- Sc5RuPd4 (space group P4/mmm), (110) surface, 9.1 Å film: HSE03 work function φ 3.7 eV
- Pd2Y3 (space group P4/mbm), (100) surface plane, 7.7 Å film: HISS work function φ 3.1 eV
- ordered HfS1.5Te0.5, neutral vacant S site (Va_S) (site 1 of 3) in a sheet, 36-atom cell: r²SCAN (remark: doubtful) work function φ 4.6 eV
- MoTaS3Se (space group Cm), nanosheet, 3 layers: LDA (remark: doubtful) work function φ 5.9 eV